DFT results

zinc-blende BN, substitutional S on the N site adjacent to substitutional O on the N site, charge +1, spin 1/2, about Cs symmetry, nucleus: B with 4 N at 1.55 to 1.58 Å, 2.3 Å from the atom with the most spin, mean of 2 alike | hybrid DFT (HSE06) (remark: this charge is never the stable one; in a test radical the isotropic part was over 25% off the all-electron value) | smallest-magnitude principal value of the ¹¹B hyperfine tensor: 11.5 MHz | intermediate-magnitude principal value of the ¹¹B hyperfine tensor: 13.8 MHz | largest-magnitude principal value of A(¹¹B): 15.0 MHz | core spin-polarisation contribution to the ¹¹B Fermi contact term: -0.37 MHz